Simulation summary

PrNi2Ge2 [I4/mmm, No. 139] by r²SCAN => shear modulus 53 GPa, Young's modulus (Y) 139 GPa
Ca2InN [Cmcm] by r²SCAN => shear modulus 33 GPa, Young's modulus (Y) 81 GPa
TbNi2GeP [I4mm, No. 107] by r²SCAN => shear modulus 76 GPa, Young's modulus (Y) 193 GPa
Sr2LaBiO6 [P21/c] by r²SCAN => shear modulus 53 GPa, Young's modulus (Y) 139 GPa